Computed values

[r²SCAN] Ba3Au4Ge2 in C2/m: states at Fermi level with spin-orbit coupling = 0.57 per eV per atom
[r²SCAN] Lu3TaO7 in P-1: distance to the next valence band = 0.06 eV